DFT results

r2SCAN molecular dynamics gives the recoil ejection of H from the surface of rearranged form of amorphous HfO2 with F, then modified (added HF: 0.8 per nm²) (one trajectory with 7.959 eV imparted along the outward normal to H lying 2.64 Å below the uppermost atom and held to the surface by 1 H-O bond, 1.19 nm² surface cell at 0 K) (remark: a learned potential made the glass) a magnetization integrated over the atomic spheres of the H at 16.8 fs of 0.21 Bohr magnetons, a magnetization integrated over the atomic spheres of the H at 23.24 fs of 0.33 Bohr magnetons and a magnetization integrated over the atomic spheres of the H at 29.98 fs of 0.38 Bohr magnetons.
r2SCAN molecular dynamics predicts that the recoil ejection of H from the surface of Si(111):H (1 H per top Si) + 0.9 HF/nm² (one trajectory with 3.647 eV imparted along the outward normal to H lying 0.69 Å below the uppermost atom and held to the surface by 1 H-Si bond, 1.15 nm² surface cell at 0 K) has a magnetization integrated over the atomic spheres of the H at 2.15 fs of 0.00 Bohr magnetons, a magnetization integrated over the atomic spheres of the H at 4.97 fs of 0.00 Bohr magnetons, a magnetization integrated over the atomic spheres of the H at 9.24 fs of 0.32 Bohr magnetons, a magnetization integrated over the atomic spheres of the H at 15.44 fs of 0.36 Bohr magnetons, a magnetization integrated over the atomic spheres of the H at 23.7 fs of 0.38 Bohr magnetons and a magnetization integrated over the atomic spheres of the H at 34.2 fs of 0.38 Bohr magnetons.